Computed values

Within r2SCAN + T-matrix and Boltzmann transport, a substitutional Y impurity at the In site in GaInO₄Zn [R3m, No. 160] (direction-averaged, ordered cell, neutral charge state) (remark: this method missed its lab check; the real, disordered material conducts heat much less well) is found to have a lattice thermal conductivity at 300 K (1e17 defects/cm³) of 24.8 W/(m K), a lattice thermal conductivity at 300 K (1e18 defects/cm³) of 24.8 W/(m K), a lattice thermal conductivity at 300 K (1e19 defects/cm³) of 24.7 W/(m K), a lattice thermal conductivity at 300 K (1e20 defects/cm³) of 24.2 W/(m K) and a lattice thermal conductivity at 300 K (1e21 defects/cm³) of 20.7 W/(m K).